DFT results

optB88-vdW//rev-vdW-DF2 gives the reaction Hf(N(CH3)2)4(NH2)* → Hf(HN(CH3)2)(N(CH3)2)3(NH)* on Hf/N-terminated HfN(100) (remark: the same calculation in rev-vdW-DF2 missed its lab check) an activation barrier from the adsorbed reactant of 1.20 eV.
r²SCAN+rVV10 on r²SCAN geometries gives an extra Ir atom in amorphous Sc2O3 (charge +2, Fermi level at mid-gap, mean over cells' lowest sites) (remark: not checked against measurements; a learned potential made the glass) a solution energy (against bulk Ir) of 3.03 eV and a solution energy (against a free Ir atom) of -4.55 eV.
r2SCAN gives dissolved Ti in Al2Pt (Fm-3m, no. 225) (element-rich limits at μi = μi(pure element) or where a vacancy formation energy reaches zero, other compounds neglected) (remark: this method missed its lab check) an equilibrium activation energy of diffusion by Al vacancies, from its most stable site (Pt-rich) of 2.07 eV and an equilibrium activation energy of diffusion by Al vacancies, from its most stable site (Al-rich) of 3.52 eV.
ωB97M-V//ωB97X-D3(BJ) gives the gas-phase dissociation La(SMe)3⁺ → La(SMe)2 + SMe⁺ (rearranged) (remark: not checked against measurements) a dissociation energy at 0 K of 4.03 eV.
r²SCAN+rVV10 predicts that a surface O atom (bonded to 2 Ti, and to Al of the adsorbate; level with the adsorbate-free surface's top heavy atom) beside intact adsorbed AlEt3 on bare TiO2 anatase (101) surface (θ = 0.86 nm⁻²) (remark: at best metastable, as a reacted form is lower) has a shortest bond length O-Ti of 1.87 Å, a longest bond length O-Ti of 1.95 Å and a bond length O-Al (to the adsorbate) of 1.82 Å.
unimolecular rate theory on ωB97M(2)//PBE0-D3(BJ) predicts that gaseous cyclo[CH2CH2CHCHCHCHCHCH] (10 Pa in N2 carrier gas at 100 Pa) (remark: the same calculation in ωB97M-V missed its lab check on main-group rates; faster routes may be missing) has a log10 of an upper bound on the total one-step unimolecular decomposition rate in s⁻¹ (100 °C) of -17.7, a log10 of an upper bound on the total one-step unimolecular decomposition rate in s⁻¹ (200 °C) of -10.4, a log10 of an upper bound on the total one-step unimolecular decomposition rate in s⁻¹ (300 °C) of -5.7, a log10 of an upper bound on the total one-step unimolecular decomposition rate in s⁻¹ (400 °C) of -2.3 and a temperature at which an upper bound on the total one-step unimolecular decomposition rate reaches 0.01 s⁻¹ of 410 °C.
r2SCAN predicts that Zr_Sn-doped Zn2SnO4 (P4122) at 12.5% site fraction, 1.5×10²¹ Zr/cm³ (periodic charge-neutral doping, pristine r2SCAN lattice constants, SOC not included) (remark: not checked against measurements) has a band velocity relative to the undoped band's (corrected for the array's band folding, conduction band, at the level that one electron per dopant would reach) of 1, a spectral weight kept by the unfolded band (conduction band, at the level that one electron per dopant would reach) of 94 %, a share of the band on Zr (conduction band, at the level that one electron per dopant would reach) of 0.9 % and a share of the band on the replaced atom before doping (conduction band, at the level that one electron per dopant would reach) of 2.7 %.
optB86b-vdW on r²SCAN geometries predicts that vanadium diffusion by exchange with a vacancy in MoC (P-6m2, no. 187) (substitutional on the Mo site, paired with V_Mo) (remark: the same calculation in r2SCAN missed its lab check) has an activation energy of diffusion at a fixed vacancy concentration of 2.84 eV.